| Compound | Space group | Theory | Remark | Energy of mixing from MgZnIn and MgCdIn in the F-43m structure [meV/atom] |
|---|---|---|---|---|
| Mg₂ZnCdIn₂ | P4̄m2 | r2SCAN+D4 | doubtful: the cell and its end members may not have kept one structure | -2.050 |